Computed values

PBEsol predicts that a two-dimensional crystal of ordered PbSe0.625S0.375 has a hole effective mass (harmonic mean over directions) of 0.128 m_0.
LDA gives monoclinic Al12 As8 P1 Sb3 in No. 8 a hole effective mass (harmonic mean over directions) of 0.218 m_0.
PBE+D3(BJ) gives monoclinic ordered In0.5Ga0.5S0.5Se0.5 in No. 8 a formation energy from the elements of -0.58 eV/atom.
PBE predicts that rhombohedral Al1 Co1 (10-11) in No. 166 (d_slab = 7.0 Å) has a vacuum work function of 4.39 eV.
PBE gives monoclinic C6 Ta5 Zr1 (100) in No. 12 (d_slab = 9.6 Å) an E_surf of 3.40 J m⁻².
LDA gives rock-salt ZrN (110) in No. 225 (d_slab = 4.8 Å) an E_surf of 3.18 J m⁻².
PBEsol gives a two-dimensional crystal of ordered PbI1.75Br0.25 a conduction band minimum below the vacuum level of 3.82 eV.
PBE+D3 predicts that monoclinic ordered Al0.375In0.625P0.25As0.25Sb0.5 in No. 8 has a cell volume per atom of 29.1 Å³ per atom.
PBEsol gives trigonal Al1 In2 P3 (10-10) in No. 164 (d_slab = 13.2 Å) a computed energy band gap of 0.00 eV.
PBE+D3 predicts that a two-dimensional crystal of rhombohedral Ga1 S1 in No. 166 (2L) has an E_vac − E_VBM of 5.95 eV. As measured, Ga1 S1 (P63/mmc) has an ionisation energy of 6.5 eV.
PBEsol gives tetragonal Al4 Cu1 (001) in No. 87 (d_slab = 3.9 Å) a mean NN distance of 2.572 Å, a vertical distance between the film's topmost and bottommost nuclei of 2.122 Å and a minimum nearest-neighbour distance of 2.572 Å.
PBEsol predicts that rhombohedral Cu1 In1 S1 Te1 in No. 160 has a bulk modulus B of 57 GPa.
r2SCAN gives tetragonal B1 W2 (101) in No. 140 (d_slab = 5.4 Å) a vacuum work function of 4.24 eV.
HSE06@PBE gives monoclinic ordered Ga0.75Al0.25As (010) in No. 8 (d_slab = 10.2 Å) a computed energy band gap of 1.44 eV. Measurements on Ga0.75Al0.25As (alloy, F-43m) find a band gap of 1.81 eV (film, 300 K, direct, reflectivity).
PBE predicts that tetragonal In2 Ni1 (101) in No. 140 (d_slab = 6.3 Å) has a vacuum work function of 4.21 eV.
WC predicts that MnP-type NiSi (100) (d_slab = 10.3 Å) has an electronic DOS in a window of about ±0.2 eV centered on the Fermi energy of 0.385 states/eV per atom.
LDA gives the (11-20) surface of YCuTe2 in P3m1 (6.4 Å film) an E_vac − E_VBM of 4.66 eV.
SCAN gives orthorhombic Bi1 F12 K2 Sb1 in No. 65 (remark: doubtful) a hole effective mass (harmonic mean over directions) of 6.364 m_0.
PBE predicts that Au substituting for Pt (5-fold site) in MoPt2Si3 in Pmc21 (1 in 8) has a ΔE_sub of 1.61 eV.
PET-OMat-S (machine-learned potential) gives Ge substituting for Al (next to 6 Al and 6 Ti) in TiNbAlC in P-6m2 (1 in 8) a ΔE_sub of -0.42 eV.
PBEsol gives I at the Te position (I_Te) in a sheet of Hf1 Se1 Te1 (x_I = 14.3%) (remark: doubtful) a vacuum work function of 4.52 eV.
LDA predicts that orthorhombic Co1 Ni1 Si2 in No. 31 has an electronic DOS in a window of about ±0.2 eV centered on the Fermi energy of 0.317 states/eV per atom.
PBE gives a (001)-oriented slab of Ge1 Si1 W1 (approximately 12 Å in thickness, {110}-oriented in the parent tetragonal frame, hafnium in place of the outermost germanium) a computed energy band gap of 0.00 eV.
HSE06@PBE predicts that cubic K2PtBr6 (111) in No. 225 (d_slab = 5.8 Å) has an E_vac − E_VBM of 7.08 eV.